At the r2SCAN meta-GGA level, a (331)-oriented cubic Al1 Mg1 Pd2 surface (Fm-3m, No. 225) shows a work function of 4.15 eV.
According to r2SCAN meta-GGA, a (20-21)-oriented trigonal Al2 Fe1 Os2 Sc1 surface (P-3m1, No. 164) has a work function of 3.53 eV.